Computed values

Task: estimate the ωB97M-V//PBE0-D3(BJ) result for the gas-phase reaction Sc(C5Me5)3 → Sc(C5Me5)2 + C5Me5 (remark: not checked against measurements).
Answer: Gibbs free energy of reaction at 500 K and 1 bar 17 kJ mol⁻¹ and Gibbs free energy of reaction at 700 K and 1 bar -32 kJ mol⁻¹

Q: What does ωB97M-V//PBE0-D3(BJ) give for the gas-phase reaction Mn(CF3)(CO)5 → Mn(CF3)(CO)4 + CO (remark: this method missed its lab check)?
A: The Gibbs free energy of reaction at 500 K and 1 bar is 56 kJ mol⁻¹ and the Gibbs free energy of reaction at 700 K and 1 bar is 23 kJ mol⁻¹.